First-principles data

When an O dangling bond with a single Si back neighbor near the interface of an amorphous SiO<sub>2</sub> film on monolayer MoS<sub>2</sub> (0.5 Å from interface 1 on the amorphous SiO<sub>2</sub> side) is calculated with TASK (remark: one site in one model; shallow levels aren't counted; includes a wider rearrangement of the stack), the equilibrium charge state at E<sub>F</sub> = E<sub>VBM</sub> of monolayer MoS<sub>2</sub> is 1 e and the stable charge state with the Fermi level at the conduction band minimum of monolayer MoS<sub>2</sub> is -1 e.
When S on O's site near the interface of amorphous Al2O3 on monolayer MoS2 (1.0 Å into the amorphous Al2O3 from interface 1, at a site bonded to 3 Al) is calculated with r2SCAN+rVV10 (remark: one site in one model; shallow levels aren't counted; includes a wider rearrangement of the stack), the equilibrium charge state at E<sub>F</sub> = E<sub>VBM</sub> of monolayer MoS<sub>2</sub> is 2 e and the stable charge state with the Fermi level at the conduction band minimum of monolayer MoS<sub>2</sub> is 0.00 e.
When an S monovacancy near the interface of h-BN-capped monolayer MoS<sub>2</sub> (1.5 Å into the 2D MoS<sub>2</sub> monolayer from interface 2, 3 Mo nearest neighbours) is calculated with HISS (remark: one site in one model; shallow levels aren't counted; includes a wider rearrangement of the stack; a broken-symmetry spin state), the equilibrium charge state at E<sub>F</sub> = E<sub>VBM</sub> of monolayer MoS<sub>2</sub> is 1 e and the stable charge state with the Fermi level at the conduction band minimum of monolayer MoS<sub>2</sub> is -1 e.